With optB88-vdW, we obtain for Ta2Nb4As3P3 (No. 8) a near-Fermi-level density of states (DOS, window half-width ≈ 0.4 eV) of 0.273 states/eV per atom.

With GGA-PBEsol, we obtain for Ca3Zn5Ru2O12 (R32) an atomic volume of 11.6 Å³ per atom.